| formula | case | functional | remark | net growth per cycle (GPC) of Mo at 200 °C [atoms/nm²] |
|---|---|---|---|---|
| thermal-mode ALD Mo on Mo(110) (precursor: Mo(CH$_{2}$CHCHCH$_{2}$)$_{3}$, co-reactant: H$_{2}$) | doses: 10 Pa for 2 s then 100 Pa for 10 s, with 5 s purges | a mean-field microkinetic model on rev-vdW-DF2 (worse than guessing on published processes) | this model missed its lab check; the precursor already loosens a ligand as it lands; the model has no sink for the precursor's carbon, so any that stays limits growth; no growth of Mo, with solid MoC favoured; that may be false, as this functional puts deposition too far uphill | 0.00 |